Calculated properties

double perovskite MgO6OsSr2 was studied in r²SCAN, where its average interband dielectric loss factor ε″ over the 800–2500 nm band equals 0.32.

Within r²SCAN+rVV10, ClGdH (R-3m) is found to have a net magnetic moment μ of 0.00 Bohr magnetons per atom.

intermetallic Sr2Sn2Bi (Cmmm) was studied in r²SCAN+rVV10, where its DOS(EF) equals 0.29 per eV per atom.

Within r²SCAN, Bi3I2NaO4 (Amm2) is found to have a me* along b of 0.40 m₀, an a-axis electron effective mass of 0.48 m₀ and a me* along c of 1.8 m₀.

Within r²SCAN, strontium tin vanadium oxide (SrSnV2O8) (P-3m1) is found to have a principal EFG component Vzz at the Sr site of -10.5 ×10²¹ V/m², a strontium electric field gradient (EFG) asymmetry parameter of 0.00, an unsigned quadrupole coupling constant (QCC) of Sr of 77.4 MHz, a position of the highest-frequency peak in the strontium NQR spectrum of 12.9 MHz, a principal EFG component Vzz at the Sn site of -5.31 ×10²¹ V/m² and a tin electric field gradient (EFG) asymmetry parameter of 0.00.

Within r²SCAN, O6PdTeY (P-31c) is found to have a spacing between the uppermost valence band and the next one of like spin of 1.18 eV.

Mg2RhSi (P63/mmc) was studied in r²SCAN, where its C_abs/V of a small sphere in water (400–700 nm) equals 21 μm²/μm³ and its C_abs/V of a small sphere in water (700–1350 nm) equals 4.1 μm²/μm³.

Within r²SCAN+rVV10, AgPb2BrCl4 (C2/m) is found to have a mean atomic volume of 25.4 Å³/atom.